Computed values

## V6Cr2Al (C2/m)
DFT-r2SCAN results
Bader partial charge averaged over V sites: 0.20 e
Bader partial charge averaged over Cr sites: -0.52 e
Bader partial charge averaged over Al sites: -0.16 e